Calculations on a PKA on the O sublattice of hafnium dioxide (baddeleyite structure, monoclinic angle β = 99°, a < b < c, 0 K, cell size 192 atoms, knock-on atom 4-coordinated by hafnium, initial kinetic energy 42.8 eV, directed about 3° from [100] and 61° from one of its outward bond vectors, recoil axis offset 1.1 Å from the oxygen atom 2.8 Å ahead, single simulation) with r²SCAN molecular dynamics yield an elapsed time t at peak PE of 82.7 fs, a PKA displacement at the potential energy maximum of 6.41 angstrom, a minimum Hf–Hf distance reached in the cell of 2.82 angstrom, a closest approach between any hafnium atom and any oxygen atom in the cell of 1.42 angstrom and a minimum O–O distance reached in the cell of 1.22 angstrom.